We ran r2SCAN on Tl5Te2Br in I4/mcm and found that its magnetization M is 0.00 μ_B/atom.

When ScHgCl₄ in P-1 is calculated with r²SCAN+rVV10, the magnetization M is 0.00 μ_B/atom.

We ran DD-r²SCANH with spin-orbit coupling on TaBiSr₂O₆ in P2₁/c and found that its excess of the smallest direct bandgap over the fundamental bandgap at the DD-r2SCANH level is 0.10 eV.

When Ti₂CaN₃ in P-3m1 is calculated with PET-MAD, harmonic, on a structure that the potential relaxed and DFT didn't, the MLIP-predicted lowest ω_opt(Γ) (< 0 if imaginary) is 164 cm-1, the MLIP highest zone-center phonon frequency without the non-analytical correction is 660 cm-1, the lowest vibrational wavenumber among modes that double the unit cell (machine-learned force field, negative when imaginary) is 106 cm-1, the most negative phonon frequency (MLIP, 0 if no imaginary modes) is 0 cm-1, the maximum phonon frequency (machine-learning potential) is 664 cm-1 and the average vibrational frequency calculated with a machine-learned force field is 372 cm-1.

We ran r²SCAN+rVV10 on BaSbF in I4/mmm and found that its mass density is 5.44 g/cm3, its cohesion energy is 4.46 eV atom⁻¹ and its density of states at the Fermi energy is 0.217 per eV per atom.

When AgScP2S6 in P-31c is calculated with r²SCAN+D4, the ΔEf is -0.80 eV atom⁻¹.

When AlScN₂ in R-3m is calculated with r²SCAN+rVV10, the calculated band-gap energy is 1.15 eV.

We ran HSE06 on ThZnAsN in P4/nmm and found that its magnetization M is 0.00 μ_B/atom.